compound & space group & theory & E$_{form}$ [eV/atom] & measured \\
\hline
Re2OsB6 & P63/mmc & DFT (r2SCAN) & -0.41 & - \\
tetragonal sodium tetrahydroborate & P4$_2$/nmc & r²SCAN+rVV10 & -0.39 & NaBH4 (I, Fm-3m): formation enthalpy = -43.82 kcal/mol \\
NaDy$_2$TaO$_6$ & R3 & r²SCAN+rVV10 & -3.40 & - \\
CrAlGe & Fdd2 & DFT (r2SCAN) & -0.05 & - \\
Ba$_2$GaPSe$_2$ & Pnma & DFT (r2SCAN) & -1.59 & - \\
chalcopyrite cadmium silicon arsenide & - & hybrid DFT (HSE06) & -0.19 & formation enthalpy = -74.5 kJ/mol \\
Cu$_{12}$Be$_3$Si$_4$ & I-43d & DFT (r2SCAN) & -0.06 & - \\
Fe$_3$Te & P4/nmm & DFT (PBEsol) & 0.02 & - \\